{"formula": "Y2NiZnSi2", "sg": "Pmm2", "xc": "DFT (r2SCAN)", "theoretical density [g/cm³]": 5.23, "signed distance to the hull of all other phases (positive above) [meV atom⁻¹]": 2, "cohesive energy [eV atom⁻¹]": 4.73, "D(E_F) [per eV per atom]": 0.52}
{"formula": "Bi2InTe4", "sg": "R-3m", "xc": "r2SCAN+rVV10", "theoretical density [g/cm³]": 7.43, "signed distance to the hull of all other phases (positive above) [meV atom⁻¹]": 35, "cohesive energy [eV atom⁻¹]": 2.82, "D(E_F) [per eV per atom]": 0.51}